| Formula | Symmetry | System | Method | Result |
|---|---|---|---|---|
| La2Ru4Al3InB2 | I4mm | - | r2SCAN | near-Fermi-level density of states (DOS, window half-width ≈ 0.4 eV) 0.373 states/eV per atom; energy of mixing ΔE$_{mix}$ (reference states: LaRu$_{2}$Al$_{2}$B and LaRu$_{2}$In$_{2}$B, both in space group P4/mmm) -2.813 meV/atom |
| MoRu6 | C2/m | (001) surface, 11.9 Å film | r2SCAN+SOC | surface energy σ 3.02 J m⁻² |